DFT results

OsSb2 (110)/BPO4 (100); r2SCAN+rVV10 with HSE06 band edges; VBO (OsSb2 relative to BPO4): 6.54 eV; CBO (OsSb2 relative to BPO4): -2.21 eV
YZn (100) on Sr3Sn2O7 (100); r2SCAN+rVV10 with HSE06 band edges (remark: this method failed a lab check: a barrier's change between two metals on one substrate); n-SBH: -0.32 eV; p-SBH: 4.45 eV
AgNb0.25Sb0.75O3/LaAl0.75Sc0.25O3 on SrTiO3(001); a dielectric-dependent hybrid + SOC (remark: this method failed a lab check: barrier for electrons); CBO (LaAl0.75Sc0.25O3 relative to AgNb0.25Sb0.75O3): 3.485 eV
Pb (001)/zabuyelite-type Li2CO3 (001); r2SCAN+rVV10 (remark: this method failed a lab check: a work of adhesion's change between two substrates); work of separation: 0.27 J m-2; work of adhesion (capped at twice the metal surface energy): 0.27 J m-2; Young's contact angle: 115 °
La2Ni3 on ZnO(10-10); r2SCAN with HSE06 band edges (remark: this method failed its lab check); n-SBH: -0.36 eV; p-SBH: 2.86 eV
Ni3Si on ZnTe(001); r2SCAN with HSE06 band edges (remark: this method failed its lab check); n-SBH: 1.41 eV; p-SBH: 0.55 eV
Hg0.375Cd0.625S0.3125Se0.6875/In0.0625Al0.9375P0.125Sb0.875 heterostructure, pseudomorphic on AlAs0.0625Sb0.9375(110); HSE06 + SOC (remark: this method failed a lab check: barrier for electrons); CBO (In0.0625Al0.9375P0.125Sb0.875 relative to Hg0.375Cd0.625S0.3125Se0.6875): 1.478 eV
La2I5 (2L); r2SCAN+rVV10; work of separation: 0.22 J m-2; interlayer shear force constant per unit area: 15.0 GPa/nm; interlayer gap measured between outermost atom centers: 1.748 Å
In (101)/TiO2 (101) (anatase type); r2SCAN+rVV10 (remark: this method failed a lab check: a work of adhesion's change between two substrates); work of separation: 0.55 J m-2; work of adhesion (capped at twice the metal surface energy): 0.55 J m-2; Young's contact angle: 87 °
Fm-3m NbN(100) on P-62m TaN(11-20); r2SCAN+rVV10; shortest interatomic distance across the interface: 2.03 Å
amorphous Hf2La2O7 on Si; dielectric-dependent PBE0 (remark: a learned potential made the glass; this method failed its lab check); calculated band gap of the dielectric: 5.767 eV
Fm-3m YH2(111) on Fm-3m SrF2(111); r2SCAN+rVV10 with HSE06 band edges (remark: this method failed a lab check: a barrier's change between two metals on one substrate); n-SBH: 1.66 eV; p-SBH: 7.41 eV